DFT results

Q: What does LDA give for a bilayer of α-In2Se3 (fourfold side up) on α-In2Se3 (fourfold side down) in AbBcA AcBbA stacking (under a vertical pressure of 1 GPa, sites lettered from the bottom, anions in capitals) (remark: not checked against measurements; a layer's own planes slip at some shifts, so it may keep its form only by symmetry)?
A: The energy (enthalpy) relative to AbBcA BaCcB stacking is 177.47 meV per unit cell and the interlayer spacing between the facing atomic planes is 3.515 Å.